DFT results

Formula, Case, Method, Remark, Reaction threshold energy from thermochemistry at 0 K [eV]
gas-phase dissociative electron attachment e⁻ + NiCl2(cod) → NiCl2⁻ + cod, "cod: 1,5-cyclooctadiene", B2GP-PLYP-D3(BJ)//ωB97X-D3(BJ), not checked against measurements, -2.13
gas-phase ion-pair formation e⁻ + InMe2(AsH3) → InMe(AsH3)⁺ + CH3⁻ + e⁻, -, PBE0-D3(BJ)//ωB97X-D3(BJ), not checked against measurements, 8.03
the gas-phase ion-pair formation e⁻ + TeH(NHMe) → TeH⁻ + NHMe⁺ (rearranged) + e⁻, -, B2GP-PLYP-D3(BJ)//ωB97X-D3(BJ), not checked against measurements, 5.88
gas-phase dissociative electron attachment e⁻ + GaCl2(OtBu) → GaCl(OtBu) + Cl⁻, -, PBE0-D3(BJ)//ωB97X-D3(BJ), not checked against measurements, 0.60
gas-phase electron-impact dissociative ionization e + BOI → BO⁺ + I + 2e, -, PBE0-D3(BJ)//ωB97X-D3(BJ), not checked against measurements, 16.89
gas-phase dissociative electron attachment e⁻ + AlCl2(OSiMe3) → AlCl2 + OSiMe3⁻, -, PBE0-D3(BJ)//ωB97X-D3(BJ), not checked against measurements, 2.71
electron-induced loss of a singly charged chlorine cation from gas-phase TaCl3I leaving neutral TaCl2I and 2 free electrons, -, PBE0-D3(BJ)//ωB97X-D3(BJ), not checked against measurements; a ground state's spin is unsure, 17.42
gas-phase dissociative electron attachment e⁻ + Al(tBu)Cl2 → Al(tBu)Cl + Cl⁻, -, ωB97M-V//ωB97X-D3(BJ), not checked against measurements, 1.53
gas-phase dissociative electron attachment e⁻ + GeMe → Ge + CH3⁻, -, r2SCAN-D4//ωB97X-D3(BJ), not checked against measurements; an atom's spin-orbit lowering may be too small, 2.63
the gas-phase dissociative ionization e⁻ + AlHCl → AlCl⁺ + H + 2 e⁻, -, PBE0-D3(BJ)//ωB97X-D3(BJ), not checked against measurements, 10.68
gas-phase dissociative ionization e⁻ + Sn(tBu)(NMe2) → Sn(tBu) + NMe2⁺ + 2 e⁻, -, PBE0-D3(BJ)//ωB97X-D3(BJ), "not checked against measurements; a ground state's spin is unsure; the ion is taken intact, though it has a lower isomer", 11.22
gas-phase dissociative electron attachment e⁻ + Ti(NHMe)4 → Ti(NHMe)3 + NHMe⁻, -, r2SCAN-D4//ωB97X-D3(BJ), not checked against measurements, 3.19
the gas-phase dissociative electron attachment e⁻ + PH(NMe2) → P(NMe2)⁻ + H, -, B2GP-PLYP-D3(BJ)//ωB97X-D3(BJ), not checked against measurements, 2.51
the gas-phase dissociative ionization e⁻ + PCl2(NHtBu) → PCl2 + NHtBu⁺ (rearranged) + 2 e⁻, -, B2GP-PLYP-D3(BJ)//ωB97X-D3(BJ), not checked against measurements, 8.21
electron-induced loss of a singly charged bromine cation from gas-phase PFBr leaving neutral PF and 2 free electrons, -, ωB97M-V//ωB97X-D3(BJ), not checked against measurements, 14.57
electron-induced loss of a singly charged iodine cation from gas-phase POI leaving neutral PO and 2 free electrons, -, ωB97M-V//ωB97X-D3(BJ), not checked against measurements, 12.58
electron-induced heterolytic dissociation W(CO)5(N2) → W(CO)4(N2)⁻ + CO⁺ in the gas phase, -, B2GP-PLYP-D3(BJ)//ωB97X-D3(BJ), not checked against measurements, 14.04
the gas-phase dissociative electron attachment e⁻ + TiCl3(OEt) → TiCl2(OEt) + Cl⁻, -, ωB97M-V//ωB97X-D3(BJ), not checked against measurements, 0.22
gas-phase ion-pair formation e⁻ + AlMe2Ph → AlMePh⁺ + CH3⁻ + e⁻, -, ωB97M-V//ωB97X-D3(BJ), not checked against measurements, 9.57
dissociative electron attachment to gas-phase ZrClBr2 yielding ZrBr2⁻ + Cl, -, CCSD(T)//ωB97X-D3(BJ), not checked against measurements; a ground state's spin is unsure, 3.59
the gas-phase ion-pair formation e⁻ + MeNHNH2 → CH3NNH2⁺ + H⁻ + e⁻, parent molecule: methylhydrazine, ωB97M-V//ωB97X-D3(BJ), not checked against measurements, 9.51
gas-phase dissociative ionization e⁻ + Mo(CO)2(CNMe) → Mo(CO)2⁺ + CNMe + 2 e⁻, CNMe: methyl isocyanide, r2SCAN-D4//ωB97X-D3(BJ), not checked against measurements, 10.01
electron-attachment-induced CO loss from gas-phase Mo(CO)(N2) giving Mo(N2)⁻, -, r2SCAN-D4//ωB97X-D3(BJ), not checked against measurements; a ground state's spin is unsure, 1.33
gas-phase dissociative ionization e⁻ + MoO2Cl(NEt2) → MoOCl(NEt2)⁺ + O + 2 e⁻, -, ωB97M-V//ωB97X-D3(BJ), not checked against measurements, 13.63